compound  space group  system  theory  remark  result
Ca$_{2}$Rh$_{3}$Zn(10$\bar{1}$1) slab  R$\bar{3}$m  -  r2SCAN  on (10−11), nearest to Rh  r2SCAN N$_{2}$(g) dissociative chemisorption barrier 0.87 eV; r2SCAN N$_{2}$* dissociation barrier 2.36 eV; DFT-r2SCAN transition-state energy for bond cleavage in N$_{2}$ 0.87 eV; energy of dissociatively adsorbed N$_{2}$ with adjacent fragments, using the r²SCAN functional 0.21 eV
Hf$_{2}$N (dihafnium nitride)  P4$_{2}$/mnm  (111) surface  r2SCAN  on the Hf3N side of (111), with the saddle 3.12 eV below the gas  r2SCAN N$_{2}$(g) dissociative chemisorption barrier 0.00 eV
CrB-type molybdenum monoboride(111) slab  -  -  r2SCAN  on (111), next to B and Mo  r2SCAN N$_{2}$(g) dissociative chemisorption barrier 0.80 eV; energy of dissociatively adsorbed N$_{2}$ with adjacent fragments, using the r²SCAN functional -1.53 eV
TaGe$_{2}$ (tantalum digermanide)  P6$_{2}$22  (11$\bar{2}$1) surface  r2SCAN  on (11−21), next to Ge and Ta  r2SCAN N$_{2}$(g) dissociative chemisorption barrier 0.57 eV; r2SCAN N$_{2}$* dissociation barrier 1.55 eV; DFT-r2SCAN transition-state energy for bond cleavage in N$_{2}$ 0.575 eV; energy of dissociatively adsorbed N$_{2}$ with adjacent fragments, using the r²SCAN functional -1.63 eV
W$_{2}$Al(01$\bar{1}$1) slab  P$\bar{3}$m1  -  r2SCAN  on (01−11)  r2SCAN N$_{2}$(g) dissociative chemisorption barrier 0.00 eV
Y$_{2}$Ir(001) slab  Pnma  -  r2SCAN  on (001), with the saddle 0.43 eV below the gas  r2SCAN N$_{2}$(g) dissociative chemisorption barrier 0.00 eV